Computed values

Ga2NP [R3m], (11-20) surface, 5.3 Å film | MS2 | computed E_g^dir 0.946 eV